Relaxed structures from a DFT study of interstitial N near the interface of amorphous Al2O3 on amorphous InGaZnO4

They can include metastable forms and reference structures, such as a clean host or a free molecule. Learned potentials proposed many of the starting structures, and made any amorphous part.

A periodic cell (Al52Ga20In20NO158Zn20, charge -1), relaxed in HSE06:
271
Lattice="11 0 0 0 11 0 0 0 25.6374" pbc="T T T"
O 7.585 9.464 0.205
O 0.267 9.911 0.215
Ga 8.304 3.758 0.301
In 2.584 3.96 0.479
Zn 6.925 0.231 0.64
Zn 3.545 0.556 0.647
O 5.706 7.196 0.632
In 9.415 9.078 1.042
Ga 5.692 5.316 1.068
O 8.985 5.338 1.055
In 10.963 6.136 1.14
In 3.58 7.522 1.052
O 1.393 7.716 1.092
O 5.855 3.232 1.17
O 3.839 5.404 1.271
O 3.365 9.8 1.536
O 3.061 2.22 1.608
O 9.076 2.701 1.622
Zn 10.988 2.879 1.612
O 0.391 0.953 1.714
Zn 1.484 9.656 1.792
O 0.922 4.466 2.172
O 5.835 0.307 2.299
O 9.676 7.526 2.501
O 8.83 10.569 2.464
Ga 5.859 2.12 2.571
O 6.389 5.573 2.859
Zn 8.445 5.799 2.911
Ga 10.392 0.283 3.096
O 4.31 7.701 3.06
Ga 2.877 2.023 3.408
In 4.334 9.875 3.406
Zn 8.894 2.854 3.549
O 0.445 9.714 3.459
O 1.113 6.707 3.659
O 7.197 2.057 3.831
O 4.624 2.673 3.865
Ga 10.786 7.959 3.92
O 2.962 0.328 4.037
Zn 5.023 4.679 3.997
Ga 1.37 4.865 3.957
In 7.418 10.921 4.142
O 1.671 2.994 4.345
O 9.29 4.578 4.251
Zn 2.917 7.115 4.278
In 6.033 7.338 4.316
O 6.081 9.38 4.335
O 10.147 1.449 4.489
O 3.231 5.173 4.567
O 7.912 6.956 5.046
Zn 1.693 10.161 4.962
O 3.027 8.805 5.163
Ga 5.68 2.392 5.512
O 8.8 10.095 5.458
O 6.167 4.193 5.555
Zn 0.169 2.893 5.665
O 10.689 8.101 5.7
O 6.445 0.806 5.889
O 0.859 4.908 5.858
In 8.275 5.082 5.956
O 5.045 6.829 6.129
In 2.797 4.056 6.38
In 9.854 0.435 6.584
O 4.118 2.325 6.596
In 8.746 8.315 6.636
Zn 0.298 6.542 6.715
O 1.028 10.806 6.653
O 9.786 2.55 7.046
In 3.862 8.263 7.005
Zn 2.735 0.916 7.124
O 1.522 2.581 7.196
Zn 5.649 5.377 7.37
O 9.427 6.35 7.382
O 4.161 10.356 7.364
O 1.703 7.683 7.665
In 6.314 10.809 7.672
O 7.482 4.491 7.779
O 7.079 8.822 7.848
Ga 0.847 9.346 7.833
O 3.982 4.499 8.04
O 8.311 0.518 8.071
O 10.062 9.505 8.121
In 8.079 2.597 8.456
Ga 4.377 2.689 8.571
O 6.066 1.928 8.66
In 0.231 3.031 8.773
Zn 8.615 5.597 9.031
O 3.305 1.136 9.124
O 4.198 8.31 9.091
O 5.859 6.099 9.244
Ga 3.877 10.186 9.275
O 1.924 9.736 9.359
O 10.937 1.123 9.504
O 9.434 3.829 9.613
Zn 2.059 7.65 9.683
In 6.315 8.102 9.664
O 5.708 10.384 9.828
In 9.371 10.832 9.763
O 1.62 3.882 10.033
Zn 1.603 0.494 10.12
Ga 4.565 5.282 10.238
O 4.454 3.417 10.37
O 8.214 6.97 10.388
Zn 6.2 1.244 10.535
O 0.317 6.867 10.549
O 8.16 1.447 10.567
O 3.107 6.421 10.741
Ga 9.775 7.652 11.114
Ga 2.834 2.993 11.186
O 9.942 9.502 11.202
In 9.153 2.894 11.609
In 1.169 5.268 11.613
O 2.159 1.387 11.691
O 3.497 9.357 11.776
Ga 4.239 7.474 11.928
O 5.983 8.372 11.944
O 5.295 5.825 11.965
Zn 7.282 6.099 12.102
O 5.332 1.111 12.217
O 10.894 3.547 12.319
Zn 5.21 10.215 12.286
O 7.968 4.346 12.403
O 2.766 4.189 12.556
O 9.304 7.824 12.94
O 10.322 0.606 12.966
Ga 1.061 1.254 13.132
Ga 10.264 9.659 13.122
Zn 4.334 4.783 13.439
O 0.771 8.499 13.407
Ga 2.531 9.193 13.371
O 3.385 7.418 13.517
O 0.498 5.651 13.579
N 8.212 7.157 13.625
Ga 5.95 1.875 13.719
O 7.819 2.058 13.861
Ga 6.734 8.319 13.89
O 5.803 3.659 13.989
O 1.826 10.829 13.983
Al 7.671 3.922 14.098
Al 0.026 4.018 14.087
O 6.294 10.083 14.113
O 0.93 2.514 14.383
Al 0.663 7.09 14.52
O 9.399 3.866 14.836
O 9.467 9.932 14.764
In 9.317 1.027 14.94
O 7.29 5.344 15.177
O 3.242 9.233 15.196
O 4.08 5.645 15.326
Al 3.668 7.481 15.341
O 5.703 7.535 15.329
O 5.279 1.355 15.408
Al 8.662 6.486 15.604
O 1.97 6.778 15.639
O 10.288 7.253 15.576
Al 2.051 10.421 15.733
Al 6.188 10.857 15.71
O 3.037 3.394 15.859
O 0.642 4.291 16.047
Al 5.716 5.667 15.951
Al 1.382 2.543 16.12
Al 2.407 5.064 16.063
Al 9.857 8.898 16.15
O 7.782 0.329 16.299
O 2.199 1.013 16.375
Al 4.565 2.724 16.42
O 8.192 8.135 16.362
O 0.531 9.64 16.37
O 10.506 1.929 16.521
Al 9.785 3.666 16.663
O 5.666 4.061 16.853
O 5.567 9.69 16.851
Al 6.549 8.144 16.98
O 8.926 5.252 17.109
O 8.059 2.875 17.229
O 3.901 7.634 17.318
Al 7.284 4.44 17.539
O 6.513 6.342 17.483
O 2.741 10.171 17.716
Al 7.854 1.23 17.804
O 2.454 5.239 17.839
Al 4.185 9.276 17.839
O 4.256 1.913 17.951
O 1.511 2.615 18.086
Al 0.987 9.597 18.081
Al 2.605 1.073 18.177
Al 2.688 6.879 18.364
O 10.3 3.57 18.49
O 10.152 9.116 18.502
Al 10.852 1.83 18.617
O 1.347 7.973 18.605
O 6.463 0.566 18.675
Al 1.122 4.332 18.659
O 0.846 0.223 18.82
O 9.293 0.862 18.764
O 6.756 8.483 18.753
O 0.111 5.778 18.946
Al 9.432 5.083 19.204
Al 7.199 6.764 19.174
O 7.481 4.755 19.312
Al 10.66 7.464 19.289
O 8.93 6.856 19.392
Al 5.091 1.518 19.484
O 4.544 9.345 19.63
Al 9.462 10.333 19.625
Al 6.369 9.974 19.783
O 3.296 0.898 19.923
O 3.458 6.734 19.952
O 1.878 4.251 20.349
O 0.428 1.935 20.436
O 5.952 6.385 20.393
O 5.976 2.807 20.462
O 7.983 10.198 20.499
Al 0.965 0.219 20.698
Al 4.849 7.768 20.734
Al 6.164 4.621 20.776
O 2.048 9.765 20.846
O 5.541 0.357 20.889
O 9.76 4.71 20.938
Al 3.74 10.463 20.946
O 0.082 7.509 21.017
Al 2.948 5.478 21.067
O 10.434 10.379 21.054
Al 1.29 3.005 21.468
O 6.192 8.798 21.459
O 4.368 4.572 21.646
Al 6.592 1.663 21.81
Al 0.04 5.795 21.783
Al 1.648 8.183 21.761
O 3.609 8.259 21.992
O 1.808 6.296 22.137
Al 7.587 9.628 22.119
O 8.256 2.345 22.241
O 7.184 4.847 22.303
Al 8.87 4.2 22.382
O 0.981 0.484 22.513
O 2.679 2.461 22.503
O 0.432 3.982 22.627
Al 10.598 10.248 22.845
O 3.848 10.931 22.757
Al 4.141 3.36 22.91
O 6.989 0.112 22.996
O 9.054 9.083 22.969
O 5.604 2.387 23.124
O 9.785 5.944 23.078
Al 2.45 0.855 23.291
O 0.761 8.876 23.263
O 5.037 6.469 23.596
Al 4.149 7.932 23.617
Al 6.577 5.764 23.699
Al 9.282 7.47 23.742
Al 5.344 10.848 23.713
Al 8.696 1.729 23.855
O 9.983 0.531 24.163
O 9.307 3.546 24.189
O 7.584 7.168 24.171
O 5.364 9.144 24.235
Al 0.093 3.93 24.315
O 4.066 3.481 24.675
O 2.83 8.054 24.743
O 2.13 0.537 24.949
Al 5.717 2.652 25.017
Al 1.041 8.401 24.991
O 6.692 4.619 25.094
O 5.196 0.819 25.206
O 7.505 1.962 25.17
O 1.002 5.123 25.209
O 10.269 7.668 25.206
Al 6.559 8.222 25.172
O 0.553 2.565 25.32
Al 0.424 0.741 25.483

A periodic cell (Al52Ga20In20NO158Zn20, charge +1), relaxed in HSE06:
271
Lattice="11 0 0 0 11 0 0 0 25.6374" pbc="T T T"
O 7.568 9.465 0.23
O 0.256 9.91 0.239
Ga 8.301 3.757 0.307
In 2.583 3.954 0.499
O 5.688 7.195 0.645
Zn 6.918 0.233 0.665
Zn 3.535 0.553 0.677
In 9.401 9.076 1.046
Ga 5.683 5.312 1.069
O 8.98 5.33 1.081
In 10.952 6.133 1.148
In 3.571 7.519 1.072
O 1.387 7.714 1.128
O 5.839 3.23 1.177
O 3.833 5.398 1.303
O 9.086 2.684 1.61
Zn 10.996 2.894 1.623
O 3.335 9.829 1.612
O 0.397 0.962 1.73
O 3.068 2.212 1.655
Zn 1.456 9.65 1.823
O 0.926 4.483 2.192
O 5.83 0.3 2.35
O 9.661 7.542 2.521
O 8.799 10.579 2.469
Ga 5.807 2.124 2.574
O 6.377 5.574 2.858
Zn 8.443 5.815 2.928
Ga 10.364 0.296 3.076
O 4.282 7.708 3.08
Ga 2.852 2.024 3.451
Zn 8.859 2.872 3.511
O 0.411 9.735 3.495
In 4.256 9.886 3.491
O 1.063 6.714 3.738
O 7.159 2.092 3.833
O 4.606 2.683 3.897
Ga 10.75 7.986 3.947
Zn 4.994 4.691 3.973
Ga 1.358 4.872 3.979
In 7.362 10.919 4.105
O 2.921 0.371 4.2
O 9.328 4.561 4.25
Zn 2.879 7.122 4.274
In 6.01 7.338 4.276
O 1.643 3.014 4.363
O 6.016 9.393 4.423
O 10.12 1.466 4.476
O 3.221 5.188 4.598
O 7.897 6.912 4.976
Zn 1.596 10.18 5.048
O 2.963 8.834 5.142
Ga 5.742 2.435 5.492
O 6.179 4.246 5.541
O 8.738 10.076 5.46
Zn 0.172 2.952 5.678
O 10.634 8.148 5.744
O 6.58 0.893 5.934
O 0.884 4.914 5.921
In 8.268 5.024 5.93
O 5.067 6.847 6.127
In 9.769 0.54 6.436
In 2.822 4.086 6.42
In 8.646 8.239 6.523
O 4.19 2.393 6.622
Zn 0.291 6.564 6.701
O 0.799 10.745 6.739
In 3.872 8.298 6.936
Zn 2.807 0.947 7.081
O 9.797 2.594 7.053
O 1.563 2.54 7.193
Zn 5.694 5.4 7.349
O 9.402 6.328 7.318
O 4.177 10.397 7.294
O 1.724 7.711 7.615
In 6.389 10.83 7.653
O 7.49 4.439 7.777
O 7.074 8.835 7.769
Ga 0.798 9.316 7.927
O 8.469 0.433 8.113
O 4.03 4.548 8.099
In 8.131 2.566 8.491
Ga 4.45 2.693 8.571
O 6.128 1.892 8.663
O 10.149 9.063 8.741
In 0.276 3.009 8.785
Zn 8.65 5.552 8.971
O 4.227 8.318 9.027
O 3.368 1.147 9.105
Ga 3.909 10.206 9.188
O 5.961 6.109 9.27
O 1.988 9.766 9.346
O 9.482 3.813 9.637
Zn 2.178 7.626 9.582
In 6.34 8.146 9.597
O 0.002 1.152 9.659
O 5.731 10.374 9.789
In 9.432 10.884 9.91
O 1.659 3.888 10.045
Zn 1.718 0.519 10.138
Ga 4.555 5.286 10.128
O 8.328 7.091 10.199
Ga 9.995 7.939 10.327
O 4.515 3.42 10.365
O 0.45 6.877 10.411
Zn 6.2 1.232 10.546
O 8.151 1.459 10.565
O 3.147 6.422 10.703
Ga 2.902 3.032 11.201
O 9.909 9.485 11.387
In 1.154 5.28 11.599
O 2.276 1.403 11.732
In 9.218 2.811 11.669
Zn 7.26 5.954 11.666
O 3.418 9.359 11.797
O 5.317 5.834 11.881
Ga 4.242 7.476 11.88
O 5.904 8.459 11.946
O 5.304 1.211 12.219
Zn 5.047 10.324 12.309
O 0.012 3.419 12.352
O 8.157 4.438 12.357
O 2.787 4.244 12.556
O 10.225 0.827 12.837
Ga 0.977 1.459 12.996
N 7.939 7.343 13.04
O 9.1 7.603 13.008
Ga 10.586 9.898 13.123
Ga 2.435 9.073 13.335
Zn 4.348 4.892 13.41
O 0.704 8.338 13.409
O 3.437 7.369 13.504
O 0.426 5.599 13.557
Ga 5.958 2.021 13.693
O 7.82 2.143 13.761
Ga 6.516 8.431 13.836
O 1.383 10.713 13.835
O 5.906 3.837 13.975
Al 7.772 4.044 14.038
Al 0.06 3.978 14.139
O 6.169 10.186 14.1
O 1.014 2.51 14.418
Al 0.596 6.984 14.561
O 9.485 9.976 14.591
In 9.26 1.09 14.894
O 9.42 3.763 14.869
O 7.481 5.599 15.009
O 3.104 9.246 15.108
Al 3.646 7.481 15.344
O 5.686 7.59 15.302
O 5.31 1.466 15.375
O 4.134 5.662 15.356
O 1.96 6.732 15.615
O 10.173 7.199 15.572
Al 1.89 10.413 15.642
Al 6.133 10.93 15.705
Al 5.836 5.67 15.836
O 3.068 3.392 15.88
Al 9.814 8.935 15.968
Al 1.418 2.514 16.143
O 0.651 4.269 16.064
Al 2.446 5.046 16.084
Al 8.615 6.474 16.114
O 7.773 0.303 16.255
O 2.22 0.962 16.307
O 8.174 8.249 16.332
Al 4.592 2.752 16.443
O 0.436 9.623 16.372
O 10.521 1.866 16.503
Al 9.813 3.559 16.7
O 5.763 4.085 16.779
O 5.505 9.734 16.824
Al 6.514 8.219 16.961
O 8.921 5.111 17.211
O 8.074 2.777 17.272
O 3.905 7.644 17.297
O 6.695 6.378 17.357
Al 7.284 4.287 17.653
O 2.698 10.135 17.708
Al 7.875 1.126 17.818
O 4.283 1.902 17.94
O 2.48 5.22 17.851
Al 4.158 9.285 17.866
O 1.534 2.57 18.069
Al 0.949 9.563 18.099
Al 2.616 1.014 18.16
Al 2.712 6.862 18.375
O 10.322 3.506 18.518
O 1.353 7.928 18.573
O 10.191 9.084 18.625
O 6.462 0.512 18.674
Al 10.874 1.777 18.663
Al 1.147 4.296 18.673
O 6.733 8.474 18.729
O 0.858 0.2 18.835
O 9.312 0.799 18.776
O 0.111 5.733 18.936
Al 9.454 5.034 19.245
Al 7.199 6.763 19.166
O 8.935 6.814 19.33
Al 10.684 7.429 19.308
O 7.458 4.726 19.351
Al 5.093 1.485 19.495
O 4.536 9.321 19.643
Al 9.468 10.294 19.686
Al 6.362 9.947 19.817
O 3.323 0.856 19.897
O 3.456 6.72 19.967
O 1.888 4.229 20.358
O 5.939 6.37 20.357
O 0.451 1.913 20.453
O 5.968 2.786 20.466
O 7.976 10.163 20.523
Al 0.962 0.194 20.733
Al 6.137 4.607 20.81
Al 4.84 7.748 20.758
O 5.548 0.334 20.901
O 2.04 9.745 20.86
O 9.757 4.695 20.968
O 0.087 7.466 21.033
Al 3.735 10.439 20.967
Al 2.945 5.464 21.086
O 10.425 10.388 21.112
Al 1.3 2.989 21.491
O 6.195 8.767 21.461
O 4.371 4.562 21.659
Al 6.587 1.647 21.828
Al 0.049 5.77 21.832
Al 1.643 8.167 21.79
O 3.605 8.256 22.009
O 1.819 6.281 22.166
Al 7.579 9.609 22.151
O 8.246 2.34 22.26
O 7.172 4.849 22.317
Al 8.852 4.19 22.41
O 0.99 0.473 22.544
O 2.688 2.447 22.515
O 0.448 3.981 22.643
O 3.85 10.923 22.771
Al 4.139 3.353 22.93
Al 10.596 10.244 22.889
O 6.982 0.099 23.014
O 9.049 9.073 23.001
O 5.597 2.375 23.139
O 9.778 5.929 23.107
Al 2.458 0.847 23.317
O 0.756 8.86 23.286
O 5.027 6.463 23.598
Al 4.141 7.928 23.638
Al 6.569 5.764 23.718
Al 5.34 10.844 23.738
Al 9.277 7.458 23.768
Al 8.691 1.721 23.875
O 9.984 0.53 24.191
O 9.31 3.537 24.204
O 7.577 7.165 24.194
O 5.361 9.137 24.246
Al 0.097 3.927 24.331
O 4.06 3.474 24.694
O 2.828 8.061 24.773
O 2.132 0.528 24.974
Al 5.711 2.642 25.031
Al 1.038 8.398 25.018
O 6.69 4.618 25.108
O 5.19 0.81 25.236
O 7.496 1.959 25.185
O 1 5.125 25.226
O 10.266 7.66 25.231
Al 6.55 8.221 25.191
O 0.572 2.567 25.337
Al 0.426 0.743 25.5
